Computed values

r²SCAN predicts that GaMo2C MAX phase (P6_3/mmc, no. 194) (uniaxially strained by -2.4% along [0001], zero transverse strain) has a DOS within ~0.2 eV of E_F of 0.518 states/eV per atom, an energy difference ΔE with respect to the unstrained lattice of 7.452 meV per atom and a σ (uniaxial, tension positive) of -7.791 GPa.
r²SCAN+D3(BJ) gives C6H8N8Se8 (C2/m) (at 3 GPa) a DOS within ~0.4 eV of E_F of 0.129 states/eV per atom.
PBEsol predicts that Al4Co8Nb3Hf (Pm-3m, no. 221) has a formation energy of -0.4 eV atom⁻¹.
r²SCAN+D3(BJ)-ATM predicts that TiY3O6 (R3, no. 146) has a mean atomic volume of 13 Å^3/atom.
mBEEF predicts that ordered Sn0.5Ge0.5S (R-3m, no. 166) has a formation energy of -0.2 eV atom⁻¹.
PBEsol+DMFT gives diaboleite (H4Pb2CuO4Cl2) a maximum dynamically screened moment of a d shell in the paramagnetic state of 0.881 μB and a largest unscreened (instantaneous) d-shell local moment of 0.946 μB.
PBEsol+U+SOC predicts that NbBiFe2O6 (R3, no. 146) (remark: doubtful) has a hole effective mass (harmonic mean over directions) of 4.894 m₀.
HISS gives VWMoPd (I4mm) a DOS within ~0.4 eV of E_F of 0.479 states/eV per atom.